DFT results

InGaB2N4 (I-42m, No. 121), -0.8% biaxial strain in the (110) plane by PET-OMat-S (machine-learned potential) => average lattice thermal conductivity at 300 K 26.71 W/m-K, lattice thermal conductivity (κxx + κyy + κzz)/3 at 300 K with one isotope per element 27.18 W/m-K